Calculated properties

Hf(MeCp)2Me(OMe) adsorbed on amorphous SiO2 with 2.1 OSiMe3 and 2.1 OH per nm², molecular adsorption, coverage 0.69 nm⁻² | HSE06-D3//r²SCAN+rVV10 (remark: not checked against measurements; one small patch, and a learned potential made the glass; the surface is metastable, as it has a lower form) | adsorption energy (negative if bound): -1.17 eV
EtOH adsorbed on hydroxylated monoclinic HfO2(-111), with 2.3 terminal OH and 2.3 bridging OH per nm², coverage 0.76 per nm², intact | RPA@PBEsol//r²SCAN+rVV10 (remark: not checked against measurements) | adsorption energy (negative if bound): -1.34 eV
ZrI4 adsorbed on the hydroxylated α-Al2O3 (0001) surface (15.3 bridging OH nm⁻²), molecular adsorption, coverage 0.73 nm⁻² | ωB97M-V//r²SCAN+rVV10 (remark: not checked against measurements) | adsorption energy (negative if bound): -3.16 eV
EtOH adsorbed on bare Si(100), with buckled dimers (p(2×2)), coverage 0.85 per nm², intact | RPBE-D3//r²SCAN+rVV10 (remark: the same calculation in r2SCAN+rVV10 missed its lab check) | adsorption energy (negative if bound): -0.95 eV